First-principles data

α-MoO3 (Pnma), 2D sheet, 2 monolayers; PBE0@PBE; ionization energy 9.97 eV; vs expt.: MoO3 (Pnma): ionisation energy 9.5 eV
ordered Sc0.5Al0.5N (R-3m), (10-10) face, 5.3 Å thin film; GGA-PBE; ionization energy 4.36 eV
alpha-cristobalite-like CO2, (001) face, 9.9 Å thin film; r2SCAN meta-GGA; ionization energy 9.45 eV
BiSc3Se2Te4, 2D sheet; HSE06 hybrid DFT (remark: doubtful); ionization energy 6.17 eV